First-principles data

cubic Ba2NiTeO6 (space group Fm-3m, no. 225), ion: O, by: vacancy, directions: 1 by r2SCAN (on a learned potential's structures, which DFT didn't relax again where its forces were small, with any size correction from that potential's own relaxations) → migration energy for vacancy-mediated O diffusion along the most favorable pathway 1.70 eV